{"compound": "gas-phase DEA reaction SiF2BrI + e⁻ → SiFBrI⁻ + F", "method": "ωB97M-V//ωB97X-D3(BJ)", "remark": "not checked against measurements", "thermochemical threshold energy at 0 K [eV]": 3.39}
{"compound": "Br-covered Si(111)", "system": "reaction H(g) + Br* → HBr(g) (abstraction by a radical) at a surface Si atom, 1.15 nm² cell", "method": "HSE06-D3(BJ)//r2SCAN+rVV10", "remark": "r2SCAN+rVV10 missed its lab check on barriers", "overall barrier (largest rise from any state to a later one, desorption included) [eV]": 0.37}
{"compound": "CdPd2Ca2", "space_group": "Immm, no. 71", "system": "relaxed using the r2SCAN functional, a the shortest axis and c the longest", "method": "HSE06 + Boltzmann transport with a constant mean free path", "remark": "not checked against measurements", "transverse orbital magnetoresistance Δρ/ρ (averaged over three axes, with field times mean free path at 100 T nm) [%]": 1.4, "transverse orbital magnetoresistance Δρ/ρ (averaged over three axes, with field times mean free path at 1000 T nm) [%]": 33, "longitudinal orbital magnetoresistance Δρ/ρ (averaged over three axes, with field times mean free path at 100 T nm) [%]": 0.71, "longitudinal orbital magnetoresistance Δρ/ρ (averaged over three axes, with field times mean free path at 1000 T nm) [%]": 12}
{"compound": "short-circuited Ru(0001)/Pca2_1-Hf0.5Zr0.5O2(111)/Ru(0001) heterostructure", "system": "6 cation planes thick, ordered alloy, hcp Ru strained to fit the film, abrupt single-domain model, polarization counted from cubic fluorite, with 1/2 N added for each outermost cation at its top interface", "method": "TASK on r2SCAN+rVV10 geometries", "remark": "not checked against measurements; such voltages were far off in lab checks, mostly with the wrong sign", "built-in voltage (top electron barrier minus bottom, at zero displacement field) [V]": 0.21}
{"compound": "the aqueous cleavage of the Si-H bond of Si(GeH3)2F-H (a cluster model of SiGe) by water", "system": "3 further explicit waters, in pure water, associative path", "method": "ωB97M-V/SMD//B3LYP-D4", "remark": "this method missed its lab check", "Gibbs energy barrier at 25 °C (largest rise from the reactants or any minimum reached first) [kJ/mol]": 79.6, "log10 of the Eyring rate per bond in s⁻¹ (25 °C, in pure water)": -1.1}
{"compound": "reaction Hhfac* → hfac* + H* on Ir(211)", "system": "Hhfac: hexafluoroacetylacetone (enol), hfac: hexafluoroacetylacetonate", "method": "r2SCAN+rVV10//rev-vdW-DF2", "remark": "the same calculation in rev-vdW-DF2 missed its lab check", "activation barrier from the adsorbed reactant [eV]": 0.86, "energy of the transition state relative to the gas-phase reactant [eV]": -2.19}
{"compound": "Cu2O(100) with 5.6×10¹⁴ cm⁻² bridging OH (copper native oxide model)", "system": "reaction O-H* + HfCl4 → O-HfCl3* + HCl at a full inhibitor layer of bis(dimethylamino)dimethylsilane (bound by SiMe2(NMe2)2 + H* → SiC4H12N* + C2H7N; 1.4 per nm²), lateral cell area 1.43 nm², under 10 Pa of gas", "method": "transition-state theory on HSE06-D3(BJ)//r2SCAN+rVV10", "remark": "not checked against measurements; with estimated vibrations", "log10 of the net rate per site in s⁻¹, ignoring competing reactions (150 °C)": -0.2, "log10 of the net rate per site in s⁻¹, ignoring competing reactions (250 °C)": 2.3, "log10 of the net rate per site in s⁻¹, ignoring competing reactions (350 °C)": 3.7}
{"compound": "Al3Sc", "space_group": "Pm-3m", "system": "Mo on Al's site, rich limits set by the pure elements or spontaneous vacancies, ignoring other compounds", "method": "RPBE on r2SCAN geometries", "remark": "not checked against measurements", "solution energy (Al-rich, Mo from bulk Mo) [eV]": 0.76, "solution energy (Sc-rich, Mo from bulk Mo) [eV]": 0.18}
{"compound": "an isolated pair of neutral Mg and Y atoms", "system": "lowest electronic state found, spin-unrestricted", "method": "scalar-relativistic r2SCAN", "expectation value of S² (0.2 Å apart)": 0.75, "expectation value of S² (0.25 Å apart)": 0.75, "expectation value of S² (0.3 Å apart)": 0.75, "expectation value of S² (0.35 Å apart)": 0.75, "expectation value of S² (0.4 Å apart)": 0.75, "expectation value of S² (0.45 Å apart)": 0.75}
{"compound": "sixth intermediate in the aqueous cleavage of the Si-N bond of Si(NHSiH3)2(OH)-NHSiH3 (a cluster model of silicon nitride) by HF with H3PO4", "system": "3 further explicit waters, etchant at 1 mol/L, its parts already together, associative path; at this point: adduct", "method": "B3LYP-D4/C-PCM", "Si-N distance (bond to the leaving group) [Å]": 1.976, "Si-F distance (new bond) [Å]": 1.714, "angle between the new bond and the bond to the leaving group [degrees]": 177}
{"compound": "one Cd atom on free-standing graphene with a four-atom hole (one C and its three neighbours) whose 6 rim atoms each carry one H", "method": "RPBE on r2SCAN+rVV10 geometries", "remark": "not checked against measurements; assumes that the spin changes freely", "barrier to pass through the sheet from where it lands [eV]": 2.73}
{"compound": "AlCu", "space_group": "C2/m, no. 12", "system": "Ru replacing Cu (Ru(Cu)), the 4i Cu position whose shortest interatomic distance is 2.49 Å, to Al, lattice parameter β = 125°", "method": "RPBE + defect scattering theory", "remark": "not checked against measurements", "residual resistivity in the dilute limit (averaged over directions) [μΩ cm per at.%]": 11.7}
{"compound": "monoclinic HfO2", "space_group": "P21/c", "system": "Rh on Hf's site, net spin 2 μB at charge +1 and 1 μB at charge 0", "method": "HSE", "remark": "the spin is unsure; such energies were too low in their lab check", "vertical emission energy if radiative (electron capture at charge +1) [eV]": 3.99, "vertical photoionization energy (electron release from charge 0) [eV]": 5.55}
{"compound": "free-standing (01-11) film of 3 cation layers cut from hexagonal (P-3m1) La2O3", "system": "indices based on a 3.9 × 3.9 × 6.1 Å unit cell, bare surfaces", "method": "HSE06 on r2SCAN+rVV10 geometries", "remark": "this method missed its lab check; the k-mesh can miss a band edge", "ionisation energy (from the bulk band edge, mean of both faces) [eV]": 5.60}
{"compound": "SiHMe3 adsorbed on bare NiSi(010), in the setting Pnma, whose b is the shortest axis", "system": "not dissociated, surface concentration 0.89E14 cm-2", "method": "vdW-DF2", "remark": "the thin slab distorts; the surface is metastable, as it has a lower form", "shortest bond from adsorbate H to surface Ni [Å]": 1.82}
{"compound": "am-InGaZnO4", "system": "O atom (bonded to 2 Ga and 1 Zn at 1.84 to 1.97 Å), defect-free, melt-quenched sample 2", "method": "LAK on r2SCAN geometries", "remark": "such values missed their lab check; a learned potential made the glass", "quadrupole coupling C_Q of ¹⁷O [MHz]": -4.71}
{"compound": "polar orthorhombic (Pca21) ZrO2 with Ce on 6.25% of the cation sites", "system": "(001) film at -2% biaxial strain, one quasi-random Zr30Ce2O64 cell, uniform polarization reversal through the tetragonal structure", "method": "r2SCAN+rVV10", "remark": "not checked against measurements", "switching barrier [meV per formula unit]": 34.8, "energy of the reversed state relative to the start, with the dopants left in place [meV per formula unit]": 2.8, "spontaneous polarization (half the charge switched along c) [μC/cm²]": 57.3}
{"compound": "Sr-site-substituted SrHfO3 in the perovskite structure (4 Ba per 8 f.u.)", "system": "stress-free Pmm2 phase, one quasi-random configuration, a ≤ b ≤ c in the pseudocubic frame", "method": "DFT-LDA", "remark": "not checked against measurements", "lattice constant a [Å]": 4.072, "lattice constant b [Å]": 4.076, "lattice constant c [Å]": 4.104, "volume per formula unit [Å³]": 68.11, "mean bond angle at the anions that join octahedra [degrees]": 163.1}
{"compound": "Sn-O bond breaking by OH⁻(aq) in SnO2 modeled as a Sn(OH)2F-OSn(OH)3 cluster", "system": "explicit solvation by 3 extra waters, 1 molar etchant, hydrolytic mechanism", "method": "ωB97M-V/SMD//B3LYP-D4", "remark": "this method missed its lab check; the metal has fewer neighbors than in many solids, so may react far more easily than its film; the metal may hold too few waters; ωB97M-V's barriers on metals are below measured ones; forms with a further bridge, which can be much lower, were left out", "gas-phase electronic part of the Gibbs energy barrier at 25 °C [kJ/mol]": 35.5, "continuum solvation part of the Gibbs energy barrier at 25 °C [kJ/mol]": 10.4, "zero-point part of the Gibbs energy barrier at 25 °C [kJ/mol]": -1.5, "thermal enthalpy part of the Gibbs energy barrier at 25 °C [kJ/mol]": -3.5, "entropic (-TΔS) part of the Gibbs energy barrier at 25 °C [kJ/mol]": 7.2}
{"compound": "amorphous WO3 surface bearing 4.1 OH groups per square nanometer, a model of the native oxide on W metal", "system": "inhibitor layer of aniline (bound by aniline + OH* → C6H6N* + H2O), surface cell area 1.46 nm², 0.7 molecules nm⁻²", "method": "r2SCAN+rVV10", "remark": "one patch of a glass that a learned potential made; this layer may not form", "highest occupied level of the slab (relative to vacuum) [eV]": -6.09, "lowest unoccupied level of the slab (relative to vacuum) [eV]": -4.90}
{"compound": "a-In-Zn-O (cation ratio In:Zn = 2:1)", "system": "12 O atoms (those within 4 Å of the defect) at an O vacancy (charge +2; the missing O was bonded to 3 In; nearest metals In at 2.2 Å, In at 2.4 Å, In at 2.6 Å, In at 3.2 Å and Zn at 3.3 Å)", "method": "r²SCAN", "remark": "not checked against measurements; a learned potential made the glass; without the cell's charged background, about 0.2 eV higher per unit of positive charge", "mean initial-state O 1s binding-energy shift (relative to the same atoms without the defect) [eV]": 0.19}
{"compound": "monoclinic Ga2O3", "system": "missing Ga atom next to interstitial H (v(Ga)–H(i)), charge -1, spin 1/2, on the Ga site with 4 O at a mean 1.84 Å, about Cs symmetry, nucleus: Ga with 6 O at 1.92 to 2.09 Å, 1.98 Å from the atom with the most spin, mean of 2 alike", "method": "r2SCAN on HSE06 geometries", "quadrupole coupling eQVzz/h of ⁶⁹Ga [MHz]": 10.9, "net spin on the atom (in its Voronoi cell) [electrons]": -0.008}
{"compound": "the reaction (Cp)* + O* → cyclo[CCHCHCHCH]* + OH* on Ru(10-11)", "method": "harmonic transition-state theory on rev-vdW-DF2", "remark": "this method missed its lab check on barriers", "log10 of the forward rate constant in s⁻¹ (200 °C, per site at unit coverages)": -1.7, "log10 of the forward rate constant in s⁻¹ (300 °C, per site at unit coverages)": 0.9, "log10 of the forward rate constant in s⁻¹ (400 °C, per site at unit coverages)": 2.8, "log10 of the backward rate constant in s⁻¹ (300 °C, per site at unit coverages)": 5.8}
{"compound": "a-In-Ga-O (cation ratio In:Ga = 2:1)", "system": "In atom (bonded to 5 O; to 6 O without the defect; 3.67 Å from the defect) at an O vacancy (charge +2; the missing O was bonded to 1 In and 2 Ga; nearest metals Ga at 2.1 Å, In at 2.4 Å, Ga at 2.6 Å, In at 3.3 Å and In at 3.3 Å)", "method": "r²SCAN", "remark": "such values missed their lab check, which had only other elements; a learned potential made the glass", "quadrupole coupling C_Q of ¹¹⁵In [MHz]": 303, "field-gradient asymmetry η": 0.69}